compound & symmetry & system & functional & remark & result \\
\hline
orthorhombic Si$_2$N$_2$O & - & diffusion of interstitial copper, neutral, unpaired electrons: 1 & RPA+ on HSE06's orbitals & The program warned of lost_moment; this method missed its lab check & energy barrier to migration along [0 0 1] 0.27 eV \\
orthorhombic Mg$_2$AsN$_3$ & Cmc2$_1$, orthorhombic & V$_\text{N}$ defect, Wyckoff 8b, (x, y, z) = (0.15, 0.19, 0.41) & DD-RSH-CAM & further charges may be stable & transition level ε(0/-1) measured from the VBM 4.85 eV; transition level ε(0/-1) measured down from the CBM 0.10 eV \\
Gd$_{0.25}$Y$_{1.75}$WO$_6$ & P2$_1$2$_1$2$_1$, orthorhombic & substitutionally disordered alloy & r2SCAN & - & site-averaged size of the atomic-sphere spin moment on gadolinium 6.85 Bohr magnetons \\
Sc5SiTe4 & I4/m & (001) surface, ending in Sc5SiTe4 over Sc5SiTe4 & r2SCAN & - & directionally averaged tensile surface stress 1.6 N/m \\